Formula  Space group  Case  Functional  Remark  Result
gaseous Si(OMe)3(SH)  -  -  PBE0-D3(BJ)  -  μ 1.14 D; HOMO eigenvalue -7.50 eV; calculated HOMO-LUMO energy gap 7.25 eV; vibrational zero-point energy 364.3 kJ mol⁻¹; standard molar entropy S°_m(298 K) 467 J/(mol K); harmonic wavenumber of the strongest infrared band 1144 1/cm
hydroxylated rutile SnO2(110), with 4.7 terminal OH and 4.7 bridging OH per nm²  -  reaction OH* + CF3COOH → O2CCF3* + H2O (surface group's replacement), 1.29 nm² cell  transition-state theory on ωB97M-V//r2SCAN+rVV10  not checked against measurements; sensitive to the slab's thickness  lg(r/s⁻¹) per free surface site, gas → TS, 1 Torr, 100 °C -2.4; lg(r/s⁻¹) per free surface site, gas → TS, 1 Torr, 200 °C -2.0; lg(r/s⁻¹) per free surface site, gas → TS, 1 Torr, 300 °C -1.7; lg(r/s⁻¹) per free surface site, gas → TS, 1 Torr, 400 °C -1.5; log k (base 10, s⁻¹) referenced to the adsorbed state, T = 100 °C -0.3; log k (base 10, s⁻¹) referenced to the adsorbed state, T = 200 °C 2.3
Si (silicon)  -  substitutional Cr dopant (CrSi), neutral defect with 2 unpaired electrons, concentration 1 × 10²⁰ cm⁻³  PBEsol (partly with r2SCAN force constants) + T-matrix and Boltzmann transport  the same calculation in r2SCAN missed its lab check; leaves out scattering by the defect's spin or reorientation; from a small supercell, whose images affect the defect strongly  average phonon-defect scattering rate at 1 THz due to force-constant changes only 0.25 ns⁻¹; average phonon-defect scattering rate at 1.5 THz due to force-constant changes only 1.4 ns⁻¹; average phonon-defect scattering rate at 2 THz due to force-constant changes only 5.8 ns⁻¹; average phonon-defect scattering rate at 3 THz due to force-constant changes only 210 ns⁻¹; average phonon-defect scattering rate at 4 THz due to force-constant changes only 130 ns⁻¹; average phonon-defect scattering rate at 6 THz due to force-constant changes only 95 ns⁻¹
two-atom system of uncharged Sb and Ir in free space  -  head-on approach along the lowest potential curve found, at the stated c.m. energy  scalar-relativistic Hartree-Fock  not checked against measurements; lacks spin-orbit coupling, which matters here  turning-point distance for a collision energy of 1 eV 2.168 Å; turning-point distance for a collision energy of 3 eV 2.018 Å; turning-point distance for a collision energy of 10 eV 1.792 Å; turning-point distance for a collision energy of 30 eV 1.552 Å; turning-point distance for a collision energy of 100 eV 1.272 Å; turning-point distance for a collision energy of 300 eV 1.014 Å
cubic CaF$_2$ (calcium fluoride)  #225  Mg substitutional on Ca (MgCa)  r2SCAN with HSE06 band edges  the carriers may be the host's own; a charge may not be stable; a further charge may be stable  most positive stable charge state 0.00 e
clean GaAs(001)-β2(2×4)  -  reaction GaCl3(g) → GaCl2* + Cl* (dissociative adsorption) at the two atoms of one dimer (bare As and bare As), the dimer is a top one, 2.55 nm² cell  rev-vdW-DF2//r2SCAN+rVV10  r2SCAN+rVV10 missed its lab check on barriers  activation energy with respect to the adsorbed reactant 2.12 eV; TS energy vs. separated reactants 0.70 eV; reverse activation barrier E$_a$(rev) 1.41 eV
gaseous ZnCl(hmds)  -  name: (bis(trimethylsilyl)amido)chlorozinc  ωB97M-V//ωB97X-D3(BJ)  not checked against measurements  first vertical ionization energy 8.77 eV; ionization energy (adiabatic) 8.31 eV; adiabatic electron affinity E$_{ea}$ 0.73 eV; anion vertical detachment energy 2.15 eV
MgO (magnesium oxide)  -  S substitutional on O (SO), total magnetization (μB): 0 for q = +4, 1 for q = +3  DD-r2SCAN  one charge is never the lowest (negative U); an unsure charge correction  (4+/3+) transition level above the valence band 2.33 eV; (4+/3+) transition level below the conduction band 6.29 eV
single Ga-for-Co substitution 0.1 Å under the mixed Co–Si termination of CoSi(100)  -  -  RPBE on rescaled rev-vdW-DF2 geometries  the same calculation in rev-vdW-DF2 missed its lab check on pure metals  energy of segregation from the corresponding site 4.3 Å deep to this site (negative if favorable) -2.08 eV
amorphous In-Ga-Zn-O (In:Ga:Zn = 1:2:1)  -  O atom (bonded to 3 Ga and 1 Zn; 2.64 Å from the defect) at an O vacancy holding one H (charge +1; as H on metal; the missing O was bonded to 3 Ga; nearest metals Ga at 1.9 Å, Ga at 2.3 Å, Ga at 2.3 Å, Zn at 2.5 Å and Ga at 3.4 Å)  r²SCAN  not checked against measurements; a learned potential made the glass; without the cell's charged background, about 0.2 eV higher per unit of positive charge; with the core hole its sign may differ  initial-state oxygen 1s core-electron binding energy minus its mean value in the film without defects -0.16 eV; defect-induced initial-state shift in the O 1s binding energy of the same atom -0.11 eV
amorphous In-Ga-Zn-O (In:Ga:Zn = 2:1:1)  -  O atom (bonded to 1 Ga and 3 Zn; 3.48 Å from the defect) at an O vacancy (charge +2; the missing O was bonded to 3 In and 1 Zn; nearest metals In at 2.1 Å, In at 2.4 Å, Zn at 2.5 Å, In at 2.8 Å and Zn at 3.1 Å)  r²SCAN  not checked against measurements; a learned potential made the glass; includes a lasting rearrangement of the glass; without the cell's charged background, about 0.2 eV higher per unit of positive charge; with the core hole its sign may differ  initial-state oxygen 1s core-electron binding energy minus its mean value in the film without defects -0.42 eV; defect-induced initial-state shift in the O 1s binding energy of the same atom -0.30 eV
NbP  I41md  free-standing 1.17 nm thick (100) film, 7 atomic layers, 300 K, current along [001]  RPBE on rescaled r2SCAN geometries  not checked against measurements; functionals differ widely on its moments  ballistic conductance divided by width (G$_b$/W) 1.72 G₀/nm; ballistic electrical conductance divided by cross-section area 0.113 ×10¹⁵ S/m²; ratio of ballistic conductance per cross-sectional area to that of the bulk 4.29; conductivity ratio σ/σ$_{bulk}$ assuming equal, constant relaxation times 2.13; percentage of ballistic conductance carried by majority-spin electrons 64 %
the reaction CH3C(CH2)(CH3)N* → CH3C(CH3)N* + CH2* on Si-terminated TaSi2(10-12)  -  -  harmonic transition-state theory on rev-vdW-DF2  this method missed its lab check on barriers; the surface itself rearranges; the barrier may be far too high, as the path may not begin at the reactant's lowest pose  log10 of the site-normalized backward rate constant in s⁻¹ at unit coverages, 300 °C 3.0
Mo(110) (clean surface)  -  ordered monolayer of the thiol C18H38S (R-SH → RS* + ½ H2, R = octadecyl)  r2SCAN+rVV10 on rev-vdW-DF2 geometries  this kind of calculation missed its lab check  coverage Γ of lowest E per molecule (tested at 3.58, 4.09 and 4.77) 3.58 molecules/nm²
CCHCHCHCCHCHC adsorbed on Rh(111) precovered with 4.0 N per nm²  -  1.01 nm² cell  rev-vdW-DF2  the layer rearranges into a higher form than its reference, and a lower one may exist  net charge of the adsorbed species by Bader analysis -0.65 e; ΔΦ (after minus before adsorption) -1.11 eV; highest harmonic vibrational frequency of the adsorbate 3084 1/cm
the reaction Hf(NH3)Cl4* → Hf(NH2)Cl4* + H* on Hf/N-terminated HfN(100)  -  -  harmonic transition-state theory on optB88-vdW//rev-vdW-DF2  the same calculation in rev-vdW-DF2 missed its lab check on barriers; the program warned about an electronic state; a much lower path may exist  log10 k$_{fwd}$ (s⁻¹) at 200 °C -4.7; log10 k$_{fwd}$ (s⁻¹) at 300 °C -1.8; log10 k$_{fwd}$ (s⁻¹) at 400 °C 0.3; log10 of the site-normalized backward rate constant in s⁻¹ at unit coverages, 300 °C -8.7